First-principles data

Task: estimate the PBE+D3(BJ) result for WMoS3Se (space group P3m1) (under biaxial strain of -2.25% in the (0001) plane).
Answer: volume 17.2 Å3/atom

Q: What does LDA give for MgGeSi2P4 (space group I-4)?
A: The volume is 19.7 Å3/atom.

Task: estimate the HSE06@PBE result for a sheet of Bi3SbS3Te3 (+2% biaxial strain in its plane).
Answer: calculated smallest valence-to-conduction band gap at the same k-point 1.497 eV

Task: estimate the rSCAN result for the Ni-Pt compound NiPt (space group Pm-3m).
Answer: density of electronic states g(E) within roughly 0.2 eV on either side of the Fermi level 1.452 states/eV per atom and average v_F 3.674 10⁵ m/s

Task: estimate the PBEsol result for bismuth iron aluminum oxide (Bi2FeAlO6) (space group R3) (under +1.12% shear between [0001] and [11-20]).
Answer: nearest-neighbor distance averaged over all atoms 1.994 Å, smallest first-neighbour distance of bismuth 2.301 Å and longest Bi bond length in the first coordination shell 2.475 Å

Task: estimate the EAM (force field) result for Cu3Ni (space group Pm-3m).
Answer: G_VRH 61.11 GPa, VRH Young's modulus 158.9 GPa, single-crystal elastic constant C11 177.2 GPa, single-crystal elastic constant C12 110.3 GPa, single-crystal elastic constant C44 91.41 GPa and polycrystalline Poisson's ratio ν (Hill average) 0.300

Task: estimate the MACE-MPA-0 (machine-learned potential) result for Al4As3Sb (space group Cm).
Answer: volume 24.8 Å3/atom

Task: estimate the PBEsol result for alpha-Li2O (under biaxial strain of +1.2% in the (110) plane).
Answer: elastic strain energy 0.996 meV atom⁻¹ and mean in-plane stress σ_∥ (positive = tensile) 2.238 GPa